Computed values

SiH3 adsorbate on a bare silicon (100) substrate, p(2×2) buckled-dimer surface, coverage 0.85 per nm², reacted: split into SiH (on Si) and 2 × H (on Si), 2 Si-H bonds opened / HSE06-D3//r2SCAN+rVV10 (remark: the same calculation in r2SCAN+rVV10 missed its lab check; other products may be lower) / energy change on reactive adsorption of the gas-phase molecule (negative if exothermic): -3.63 eV
AlMe2Cl adsorbed on α-quartz SiO2(0001) with 9.7 F per nm², coverage 0.70 per nm², reacted: split into AlCH3FCl (with F from the surface, on F) and CH3 (on Si), 1 Al-C bond opened / rev-vdW-DF2//r2SCAN+rVV10 (remark: not checked against measurements; counts from the monomer, though the vapour can be largely dimers; other products may be lower) / energy change on reactive adsorption of the gas-phase molecule (negative if exothermic): -1.21 eV